DFT results

C14H13N3O4S [#2]; r²SCAN+rVV10; cell volume per atom 9.4 Å³ per atom
TiBiH [P4/nmm]; r²SCAN+rVV10; cell volume per atom 16.8 Å³ per atom